r²SCAN gives Si (Fd-3m) with S on 1.56% of the Si sites (7.7×10²⁰ cm⁻³) (periodic array of neutral dopants, at the undoped r2SCAN lattice, no spin-orbit coupling) (remark: not checked against measurements) a computed band gap of the undoped host of 0.779 eV.

r²SCAN gives InAs (F-43m) with Sb on 3.12% of the As sites (5.6×10²⁰ cm⁻³) (periodic array of neutral dopants, at the undoped r2SCAN+rVV10 lattice, no spin-orbit coupling) (remark: not checked against measurements) a computed band gap of the undoped host of 0.128 eV and a computed gap between the doped cell's filled and empty bands (at the sampled k-points) of 0.139 eV.

TASK on r2SCAN geometries predicts that In2O3 (Ia-3) with Pb on 1.56% of the In sites (4.8×10²⁰ cm⁻³) (periodic array of neutral dopants, site beside 6 O, at the undoped r2SCAN lattice, site symmetry 2, no spin-orbit coupling) (remark: not checked against measurements) has a computed band gap of the undoped host of 2.666 eV.

TASK on r2SCAN geometries gives Nb-substituted In₂O₃ (Ia-3, 1.56% of In atoms replaced, dopant density 4.8×10²⁰ cm⁻³) (neutral impurity under periodic boundary conditions, site surrounded by 6 O, site-symmetry group 2, cell held at the undoped r2SCAN lattice, without spin-orbit coupling) (remark: not checked against measurements) a computed band gap of the undoped host of 2.666 eV.

r²SCAN predicts that heavily antimony-doped 4H-SiC (P6_3mc) with 0.781% carbon-site substitution (3.8×10²⁰ cm⁻³) (periodically repeated neutral dopants, h site coordinated by 4 Si, r2SCAN lattice constants of the pristine host, site symmetry 3m, no SOC) (remark: not checked against measurements) has a computed band gap of the undoped host of 2.605 eV.

TASK on r2SCAN geometries gives Al-site-doped AlP (F-43m) with 3.8×10²⁰ Mg atoms per cm³ (1.56% of that sublattice) (periodically doped with neutral impurities, r2SCAN cell parameters from before doping, excluding SOC) (remark: not checked against measurements) a computed band gap of the undoped host of 2.491 eV.

HSE06 on r2SCAN geometries gives SiGe (F-43m) at 6.25% Mg occupancy of the Si site (1.5×10²¹ Mg atoms per cm³) (ordered alloy supercell, periodic charge-neutral doping, pristine r2SCAN lattice constants, SOC not included) (remark: not checked against measurements) a computed band gap of the undoped host of 1.091 eV.

HSE06 on r2SCAN geometries gives heavily zinc-doped germanium (Fd-3m, 3.12% of sites substituted, 1.4×10²¹ cm⁻³) (periodic dopants in charge state q = 0, undoped lattice parameters from r2SCAN, w/o SOC, CB edge taken as E_c(L)) (remark: not checked against measurements; the band edge that is followed isn't the host's outermost in this method) a computed band gap of the undoped host of 0.733 eV.

LAK on r2SCAN+rVV10 geometries gives S-site-doped 2H-WS₂ (P63/mmc) with an atomic ratio Cl/(S + Cl) of 2.08% (7.7×10²⁰ cm⁻³) (bulk vdW solid, neutral dopant array, undoped-host lattice parameters from r2SCAN+rVV10, site point group 3m, SOC off) (remark: not checked against measurements) a computed band gap of the undoped host of 1.193 eV.

TASK on r2SCAN+rVV10 geometries gives Te-site-doped 2H-MoTe₂ (P63/mmc) with an atomic ratio Se/(Te + Se) of 2.08% (5.4×10²⁰ cm⁻³) (layered bulk, neutral dopants in a periodic supercell, undoped r2SCAN+rVV10 lattice parameters, without SOC) (remark: not checked against measurements) a computed band gap of the undoped host of 1.085 eV and a computed gap between the doped cell's filled and empty bands (at the sampled k-points) of 1.072 eV.

TASK on r2SCAN+rVV10 geometries gives Mo-site-doped 2H-MoSe₂ (P63/mmc) with an atomic ratio V/(Mo + V) of 4.17% (6.7×10²⁰ cm⁻³) (layered bulk, neutral dopants in a periodic supercell, undoped r2SCAN+rVV10 lattice parameters, without SOC) (remark: not checked against measurements) a computed band gap of the undoped host of 1.223 eV.

TASK on r2SCAN+rVV10 geometries gives Se-site-doped 2H-MoSe₂ (P63/mmc) with an atomic ratio N/(Se + N) of 1% (3.2×10²⁰ cm⁻³) (layered bulk, neutral dopants in a periodic supercell, undoped r2SCAN+rVV10 lattice parameters, without SOC) (remark: not checked against measurements) a computed band gap of the undoped host of 1.223 eV.

HSE06 on r2SCAN geometries predicts that substitutionally Ge-doped MgZnO₂ (Pmc21, 12.5% of Mg sites, 2.6×10²¹ cm⁻³) (ordered alloy supercell, periodic charge-neutral doping, pristine r2SCAN lattice constants, SOC not included) (remark: not checked against measurements) has a computed band gap of the undoped host of 3.845 eV.

TASK on r2SCAN+rVV10 geometries predicts that γ-InSe:N (R3m) with 6.25% of Se replaced by N (1.1 × 10^21 cm^-3) (bulk layered crystal, neutral dopants (q = 0) in a periodic array, site coordinated by 3 In in the higher-z half of its layer, cell vectors fixed at the undoped r2SCAN+rVV10 lattice, site symmetry 3m, no spin-orbit interaction) (remark: not checked against measurements) has a computed band gap of the undoped host of 1.502 eV.

HSE06 on r2SCAN geometries predicts that 4H-SiC (P63mc) doped with manganese to 3.0×10²¹ cm⁻³ (6.25% of the silicon sites) (uncharged dopants in a regular array, each on a quasi-cubic site next to 4 carbon atoms, r2SCAN lattice as before doping, 3m symmetry at the dopant, SOC ignored) (remark: not checked against measurements) has a computed band gap of the undoped host of 3.137 eV.

LAK on r2SCAN+rVV10 geometries predicts that Te-site-doped 2H-MoTe₂ (P63/mmc) with an atomic ratio I/(Te + I) of 2.08% (5.4×10²⁰ cm⁻³) (layered bulk, neutral dopants in a periodic supercell, undoped r2SCAN+rVV10 lattice parameters, without SOC) (remark: not checked against measurements) has a computed band gap of the undoped host of 0.942 eV.

HSE06 on r2SCAN geometries predicts that 4H-SiC (P63mc) doped with oxygen to 3.0×10²¹ cm⁻³ (6.25% of the silicon sites) (ordered array of neutral impurities on quasi-cubic (k) sites, 4 nearest-neighbor C, pure host's r2SCAN lattice, local symmetry C_1h, spin-orbit coupling neglected) (remark: not checked against measurements) has a computed band gap of the undoped host of 3.137 eV.

r²SCAN predicts that Zn-site-doped ZnSe (F-43m) with 3.4×10²⁰ Al atoms per cm³ (1.56% of that sublattice) (periodically doped with neutral impurities, r2SCAN cell parameters from before doping, excluding SOC) (remark: not checked against measurements) has a computed band gap of the undoped host of 1.850 eV.

HSE06 on r2SCAN geometries predicts that substitutionally Ce-doped MgZnO₂ (Pmc21, 12.5% of Zn sites, 2.6×10²¹ cm⁻³) (ordered alloy supercell, periodic charge-neutral doping, pristine r2SCAN lattice constants, SOC not included) (remark: not checked against measurements) has a computed band gap of the undoped host of 3.845 eV.

r²SCAN gives Ga-site-doped GaP (F-43m) with 3.9×10²⁰ Sn atoms per cm³ (1.56% of that sublattice) (periodically doped with neutral impurities, r2SCAN cell parameters from before doping, excluding SOC) (remark: not checked against measurements) a computed band gap of the undoped host of 1.851 eV.

TASK on r2SCAN geometries gives BAs (F-43m) at 3.12% Se occupancy of the As site (1.1×10²¹ Se atoms per cm³) (periodically doped with neutral impurities, r2SCAN cell parameters from before doping, excluding SOC) (remark: not checked against measurements) a computed band gap of the undoped host of 1.574 eV.

LAK on r2SCAN geometries predicts that Ge-site-doped SiGe (F-43m) with 3.7×10²⁰ Zn atoms per cm³ (1.56% of that sublattice) (ordered alloy supercell, periodic charge-neutral doping, pristine r2SCAN lattice constants, SOC not included) (remark: not checked against measurements) has a computed band gap of the undoped host of 1.111 eV.

LAK on r2SCAN geometries predicts that GaAs (F-43m) at 6.25% Sb occupancy of the As site (1.4×10²¹ Sb atoms per cm³) (periodically doped with neutral impurities, r2SCAN cell parameters from before doping, excluding SOC) (remark: not checked against measurements) has a computed band gap of the undoped host of 1.404 eV and a computed gap between the doped cell's filled and empty bands (at the sampled k-points) of 1.389 eV.

LAK on r2SCAN geometries gives β-phase Ga₂O₃ (C2/m) at a doping level of 3.2×10²¹ cm⁻³ (Pb substituting for 8.33% of the Ga atoms) (charge-neutral periodic doping, site bonded to 6 oxygen atoms, cell fixed to the undoped r2SCAN lattice, dopant site symmetry m, no spin-orbit interaction) (remark: not checked against measurements) a computed band gap of the undoped host of 3.246 eV.

LAK on r2SCAN+rVV10 geometries gives 2H-MoS2 (P63/mmc) with O on 2.08% of the S sites (7.7×10²⁰ cm⁻³) (bulk layered crystal, periodic array of neutral dopants, at the undoped r2SCAN+rVV10 lattice, no spin-orbit coupling) (remark: not checked against measurements) a computed band gap of the undoped host of 1.080 eV.

LAK on r2SCAN geometries predicts that α-Ga₂O₃:Sb (R-3c) with 1.56% of Ga replaced by Sb (6.5 × 10^20 cm^-3) (periodically doped with neutral impurities, r2SCAN cell parameters from before doping, excluding SOC) (remark: not checked against measurements) has a computed band gap of the undoped host of 3.834 eV and a computed gap between the doped cell's filled and empty bands (at the sampled k-points) of 1.363 eV.

HSE06 on r2SCAN geometries predicts that β-phase Ga₂O₃ (C2/m) at a doping level of 1.6×10²¹ cm⁻³ (P substituting for 4.17% of the Ga atoms) (charge-neutral periodic doping, site bonded to 4 oxygen atoms, cell fixed to the undoped r2SCAN lattice, dopant site symmetry m, no spin-orbit interaction) (remark: not checked against measurements) has a computed band gap of the undoped host of 4.149 eV.

r²SCAN gives In-site-doped InP (F-43m) with 6.1×10²⁰ B atoms per cm³ (3.12% of that sublattice) (neutral dopants in a periodic supercell, lattice constants fixed at the undoped r2SCAN+rVV10 values, without SOC) (remark: not checked against measurements) a computed band gap of the undoped host of 1.076 eV and a computed gap between the doped cell's filled and empty bands (at the sampled k-points) of 0.917 eV.